Simulation summary

| formula | symmetry | system | functional | remark | surface energy [J/m2] |
|---|---|---|---|---|---|
| (001)-oriented monoclinic AgAl surface | P2₁/m, No. 11 | 13.3 Å film | PBEsol | - | 1.11 |
| (100)-oriented orthorhombic Ag₃PTe₄ surface | Pmn2₁, No. 31 | 8.6 Å film | r²SCAN+SOC | doubtful: it includes the strain energy of another functional's geometry | 0.22 |
| YNbIr2Sb2 | Pmn21 | (110) surface, 8.0 Å film | r²SCAN | - | 1.84 |
| (100)-oriented tetragonal Ag₄Al₅ surface | I4/mmm, No. 139 | 4.3 Å film | HSE06 | doubtful: it includes the strain energy of another functional's geometry | 0.85 |
| (112̄0)-oriented rhombohedral BaAuO₂ surface | R3̄m, No. 166 | 10.4 Å film | WC | doubtful: it includes the strain energy of another functional's geometry | 0.45 |
| (100)-oriented tetragonal MgPtIn surface | I4mm, No. 107 | 12.1 Å film | MACE-MPA-0 (machine-learned potential) | - | 1.02 |
| (001)-oriented orthorhombic Ca₂ScO₃ surface | Immm, No. 71 | 19.7 Å film | MACE-MPA-0 (machine-learned potential) | - | 0.53 |
| (112̄0)-oriented rhombohedral ordered Cd₀.₂Hg₀.₄Zn₀.₄S surface | R3m, No. 160 | 4.0 Å film | PBEsol+D3(BJ) | doubtful: it includes the strain energy of another functional's geometry | 0.54 |
| (112̄0)-oriented trigonal InSnSb surface | P3m1, No. 156 | 8.6 Å film | r²SCAN+SOC | doubtful: it includes the strain energy of another functional's geometry | 0.39 |
| (0001)-oriented rhombohedral Co₃Al₄ surface | R3̄m, No. 166 | 19.2 Å film | EAM (force field) | - | 1.98 |
| V3Mo8 | C2/m | (100) surface, 9.4 Å film | SevenNet-l3i5 (machine-learned potential) | - | 2.98 |
| (100)-oriented tetragonal SrMgIn₃ surface | I4̄m2, No. 119 | 4.7 Å film | MACE-MPA-0 (machine-learned potential) | - | 0.56 |
| (010)-oriented monoclinic BaIn₄Sb₂ surface | C2/m, No. 12 | 5.1 Å film | PBEsol | - | 0.46 |
| (110)-oriented monoclinic Ba₂Ca₃Ag₂ surface | C2/m, No. 12 | 8.4 Å film | PET-MAD-S 1.6 (machine-learned potential) | - | 0.55 |
| (100)-oriented tetragonal NaFe₂Sb₂ surface | I4/mmm, No. 139 | 5.2 Å film | PBEsol | - | 0.92 |
| (100)-oriented monoclinic ordered AlP₀.₄As₀.₆ surface | C2, No. 5 | 17.7 Å film | BEEF-vdW | doubtful: it includes the strain energy of another functional's geometry | 1.56 |
| (112̄0)-oriented hexagonal EuCdPb surface | P6₃mc, No. 186 | 10.0 Å film | HSEsol | doubtful: it includes the strain energy of another functional's geometry | 0.84 |
| (101)-oriented tetragonal Sc₂Cu₂In surface | P4/mbm, No. 127 | 12.3 Å film | PBEsol | doubtful: the cells may differ in a second way, such as a distortion that only some of them made, so their differences needn't come from the stated change | 1.57 |
| (110)-oriented orthorhombic TiNb₂Mo₃ surface | Amm2, No. 38 | 7.8 Å film | vdW-DF3-opt2 | doubtful: it includes the strain energy of another functional's geometry | 2.96 |
| Sr2PdAuIn4 | Amm2 | (010) surface, 6.8 Å film | rev-vdW-DF2 | doubtful: it includes the strain energy of another functional's geometry | 0.91 |
| (100)-oriented tetragonal SrRh₂Sn₂ surface | P4/nmm, No. 129 | 6.8 Å film | r²SCAN+SOC | doubtful: it includes the strain energy of another functional's geometry | 1.02 |
| (100)-oriented tetragonal CaYSe₂F surface | P4/nmm, No. 129 | 7.9 Å film | r²SCAN | - | 0.69 |
| NbMo5 | C2/m | (010) surface, 8.9 Å film | r²SCAN | - | 2.93 |
| (001)-oriented monoclinic Fe₂Pd₅ surface | C2/c, No. 15 | 10.5 Å film | HISS | doubtful: it includes the strain energy of another functional's geometry | 1.56 |